Simulation summary

Q: What does TASK give for NaAu5Zn (I-4m2) (remark: doubtful: the k-mesh, or the interpolation on it, may be too coarse)?
A: The DOS within ~0.2 eV of EF is 0.191 states/eV per atom.